(110)-oriented L10 PdAu surface (P4/mmm), 8.0-Å-thick slab by PBEsol → work function 5.4 eV
(010)-oriented IrPtGeSi surface (P21/m), 3.6-Å-thick slab by revPBE → work function 4.5 eV
(10-11)-oriented AlCu surface (R-3m), 9.6-Å-thick slab by rev-vdW-DF2 → work function 4.4 eV
(10-10)-oriented L11 CoPt surface, 4.6-Å-thick slab by PBEsol → work function 5.2 eV
(11-20)-oriented NiFe surface (P-6m2), 4.9-Å-thick slab by PBE → work function 3.8 eV
(111)-oriented L12 AuCu3 surface, 8.6-Å-thick slab by PBE → work function 4.6 eV
FeTaO4 (P21/c), (001) surface, 10.2 Å film by PBEsol (remark: not the ground state) → work function 5.8 eV
(110)-oriented HfNiSn half-Heusler surface, 10.8-Å-thick slab by LAK → work function 4.3 eV
(001)-oriented ordered Ga0.2Al0.8 surface (C2/m), 18.2-Å-thick slab by PBEsol → work function 4.2 eV
(110)-oriented IrWO5 surface (Amm2), 4.1-Å-thick slab by PBE → work function 6.4 eV
Cu3In2AlO6, (100)-oriented slab, approximately 14 Å thick, indexed in the ordered unit cell, with Se on the outermost O sites by optB86b-vdW → work function 4.8 eV
CaSi, (100)-oriented slab, thickness t ≈ 11 Å by LDA → work function 3.7 eV